First-principles data

| Formula | System | Functional | Remark | Result |
|---|---|---|---|---|
| a-SiO2 with 4.1 F atoms/nm² | etch step (*O)2SiF2 + HF(g) → (*O)SiF3 + *OH (HF breaking the Si-O back bond), Si site with initial bond lengths Si-F 1.56, 1.58 Å and Si-O 1.60, 1.61 Å, breaking the 1.61 Å bond, 1.45 nm² cell | r²SCAN+rVV10 | one patch of a glass that a learned potential made; one site of one small amorphous model; the surface is metastable, as it has a lower form | ZPE correction to the activation energy from the adsorbed state -0.06 eV; ZPE correction to ETS (referenced to the separated reactants) 0.01 eV; ΔZPE_ads (before reaction) 0.07 eV; ΔE_ZPE for forming the product from the separated reactants 0.09 eV |
| a Ge dangling bond (backed by three O) near the interface of GeO2 on Ge(111) | 5.9 Å into the amorphous GeO2 from interface 2, total charge 0, reaction: Ge• + H2 → Ge-H + H | LC-ωPBE + transition-state theory with a kT/h prefactor | one path at one site in one model; not checked against measurements | base-10 logarithm of the zero-point-corrected forward rate in s⁻¹ at 125 °C 1.2; base-10 logarithm of the zero-point-corrected forward rate in s⁻¹ at 400 °C 6.2; log10 of the backward rate constant in s⁻¹, including ZPE correction, at 125 °C 10.9; log10 of the backward rate constant in s⁻¹, including ZPE correction, at 400 °C 12.0 |
| reaction Mo(CH2CHCH2)Cp(CO)2* + O* → Mo(CH2CCH2)Cp(CO)2* + OH* on Mo(321) | - | r²SCAN+rVV10//rev-vdW-DF2 | the same calculation in rev-vdW-DF2 missed its lab check; the barrier may be far too high, as the path may not begin at the reactant's lowest pose; only an estimate, as no saddle converged | activation barrier with respect to the separately adsorbed reactants 1.93 eV |
| a-In–Ga–Zn–O with cation ratio In:Ga:Zn = 5:1:3 | O atom (bonded to 2 In and 2 Zn; 3.56 Å from the defect) at an O vacancy (charge +2; the missing O was bonded to 3 In and 1 Zn; nearest metals In at 2.3 Å, In at 2.7 Å, Zn at 2.7 Å, In at 2.8 Å and In at 3.4 Å) | LAK on r²SCAN geometries | such values missed their lab check; a learned potential made the glass; includes a lasting rearrangement of the glass | ¹⁷O NMR quadrupolar coupling parameter C_Q -2.01 MHz |
| elementary step CNH2* + * → CNH* + H* on Cu(111) | - | RPBE//rev-vdW-DF2 | - | activation energy from the adsorbed reactant 1.63 eV |
| CH2CCHCCH2(ads) → CH2CCHCCH(ads) + H(ads) on Al-terminated RuAl(100) | - | optB88-vdW//rev-vdW-DF2 | not checked against measurements | reaction energy E_rxn, non-interacting separate adsorbates 0.42 eV |
| gas-phase dissociative electron attachment e⁻ + SnMeBr3 → SnBr3⁻ + CH3 | - | ωB97M-V//ωB97X-D3(BJ) | not checked against measurements | thermochemical onset at 0 K -1.22 eV |
| amorphous InGaZnO4 of low density (4.75 g/cm³) | O atom (bonded to 3 In and 1 Zn at 1.94 to 2.28 Å), defect-free, quenched sample 1 | LAK on r²SCAN geometries | such values missed their lab check; a learned potential made the glass | ¹⁷O NMR quadrupolar coupling parameter C_Q 3.06 MHz |
| H2O2 + SiH(GeH3)(SiH3)2 → H2O + Si(OH)(GeH3)(SiH3)2 (in water) | undissociated solutes at 1 mol L⁻¹ in pure water, no explicit solvent molecules | r²SCAN-D4/SMD//B3LYP-D4 | checked against only a few measurements | ΔG of reaction (25 °C) -389.1 kJ mol⁻¹ |
| amorphous Al2O3 with 7.2 OH/nm² | MoF6 adsorbed on a full inhibitor layer of ethanol (bound by EtOH + OH* → C2H5O* + H2O; 5.4 per nm²), less one molecule per cell,, slab cell with a surface area of 1.11 nm² | HSE06-D3(BJ)//r²SCAN+rVV10 | not checked against measurements; one patch of a glass that a learned potential made; the slab has a lower form | molecular E_ads, negative for exothermic adsorption -0.60 eV |
| β-Si3N4(0001) with 6.0 × 10¹⁴ OH/cm² and 6.0 × 10¹⁴ NH/cm² | etch step (*N)2(*NH)SiF + HCl(g) → (*N)2SiClF···*NH2 (HCl adding across the Si-N back bond (to *NH)), 1.50 nm² slab model | r²SCAN+rVV10 | not checked against measurements; the surface is metastable, as it has a lower form | E_ads of the reactant (negative if bound) -0.27 eV; energy of reaction (infinitely separated reactants to product) 0.78 eV |
| bare Ru(0001) | reaction [C5H6O2]H* + Ru(dmpd)2 → [C5H6O2]Ru(dmpd)* + Hdmpd (Ru(dmpd)2 = bis(2,4-dimethylpentadienyl)ruthenium) at a full inhibitor layer of acetylacetone (enol) (bound by Hacac → C5H7O2* + ½ H2; 2.5 per nm²), less one molecule per cell,, 1.57 nm² cell | optB88-vdW//r²SCAN+rVV10 | not checked against measurements | ΔE, separated reactants → adsorbed products -0.22 eV; overall energy change of reaction from isolated reactants to isolated products -0.17 eV |
| HfO2/SiO2 on Si(001) | Si dangling bond (backed by two Si and one O) with added Br (charge 0; 0.2 Å into the Si from the Si/SiO2 interface at the channel's upper face; nearest its centre are Br at 1.1 Å, Si at 1.1 Å and O at 2.4 Å) in a stack | PBEsol on HSE06 geometries | atoms' shifts narrowly missed their lab check; one small model of the interface | defect-induced O 1s core-level binding-energy shift without final-state effects, for an individual atom 3.4 Å from the defect centre -0.01 eV; defect-induced Si 2p core-level binding-energy shift without final-state effects, for an individual atom 3.6 Å from the defect centre -0.02 eV; defect-induced Si 2p core-level binding energy shift (initial-state approximation, mean of 2 atoms at 3.8 Å from the defect centre) 0.01 eV; defect-induced O 1s core-level binding-energy shift without final-state effects, for an individual atom 3.8 Å from the defect centre -0.03 eV; defect-induced O 1s core-level binding-energy shift without final-state effects, for an individual atom 3.9 Å from the defect centre -0.05 eV; defect-induced initial-state Si 2p binding-energy shift for one atom 4.0 Å from the defect center (lower-valued of 2 site types at that distance) 0.04 eV |
| gaseous Si(SiH3)Cl2 | name: dichloro(silyl)silicon | binary-encounter-Bethe (BEB) theory on Hartree-Fock orbitals with an ωB97M-V threshold | not checked against measurements | 70 eV total electron ionisation (EI) cross-section 13.4 Å²; 100 eV total electron ionisation (EI) cross-section 12.6 Å²; 200 eV total electron ionisation (EI) cross-section 9.51 Å²; 500 eV total electron ionisation (EI) cross-section 5.34 Å²; 1000 eV total electron ionisation (EI) cross-section 3.18 Å² |
| amorphous HfO2 with 6.7 OH groups/nm² | C atom (bonded to 2 H, C and Al; one of 3 alike) of intact adsorbed AlEt3, adsorbed at an areal density of 0.84/nm² | PBEsol ΔSCF on r²SCAN+rVV10 geometries | its lab check passed, but had no case like this; one small patch, and a learned potential made the glass | C 1s XPS binding energy referred to the vacuum level of the surface before adsorption and calibrated to a single measured peak 287.56 eV |
| otherwise H-covered Si(001)-2×1 | band of the bend of SiH bonded to Ge and two Si (2 modes per cell) at the reacting site after the step Cl* + H* → HCl(g) (with one atom from each of two neighbouring top atoms that aren't dimerised (SiH-Cl and GeH-H); each site atom also has an outer H), 2.4 nm² cell | PBEsol | not checked against measurements; the product may have lower forms | IR band intensity per simulation cell (electric field along the surface normal) 0.1 km/mol |